CuAu-type InGaAs$_2$, gallium-site silver (AgGa), In and Ga in alternate (001) planes (the real alloy is mostly random), charge -2, atom: As with 1 Ga at 2.41 Å, 1 Ag at 2.55 Å and 2 In at 2.58 Å, 2.5 Å from the defect; PBEsol ΔSCF on r2SCAN geometries (remark: such values missed their lab check; one k-point can split like atoms by about 0.3 eV); core-level As 3d binding-energy shift (relative to the perfect crystal): -0.80 eV
Al$_2$O$_3$/As-terminated In$_{0.5}$Ga$_{0.5}$As(001), As atom (bonded to 1 Ga at 2.42 Å, 2 Al at 2.45 to 2.63 Å and 1 In at 2.63 Å; 3.7 Å from the defect's centre; 1.0 Å into the In0.5Ga0.5As from the interface) at a regular As-As bond with added F (charge -1; 0.2 Å into the In0.5Ga0.5As from the interface) in a stack; r2SCAN ΔSCF on HSE06 geometries (remark: atoms' shifts narrowly missed their lab check; one small model of the interface; the alloy is an ordered stand-in; the passivant doesn't stay bonded at the defect); core-level As 3d binding-energy shift (relative to the mean line inside the In0.5Ga0.5As without the defect): -0.70 eV